Simulation summary

We ran HSE on orthorhombic TaNBr [Cmmm] (at 6 GPa) and found that its computed energy band gap is 0.00 eV.
When InAlPAs [Pmm2] (at 0.5 GPa) is calculated with GGA-PBE, the computed energy band gap is 0.93 eV.